amorphous InGaZnO4 generated with a cooling rate of 3 K/ps, Zn atom (bonded to 5 O; to 4 O without the defect; 3.60 Å from the defect) at an O vacancy (charge +2; the missing O was bonded to 1 In, 1 Ga and 2 Zn; nearest metals Zn at 2.1 Å, Zn at 2.2 Å, Ga at 2.2 Å, In at 2.3 Å and Ga at 2.9 Å); HSE06 on r²SCAN geometries (remark: such values missed their lab check; a learned potential made the glass); quadrupole coupling C_Q of ⁶⁷Zn -23.7 MHz